Calculated properties

Compound, System, Method, Remark, Electron optical effective mass [m_0], Unscreened free-carrier plasma energy [eV]
chlorine-doped 2H-WSe2 (P63/mmc) at a doping level of 6.7×10²⁰ atoms/cm³ (2.08% Se-site substitution), "layered bulk crystal, periodic neutral dopants, pristine r2SCAN+rVV10 cell, no SOC", HSE06 on r²SCAN+rVV10 geometries, this method missed its lab check; the sampled k-points may miss some valleys, 0.567, 1.28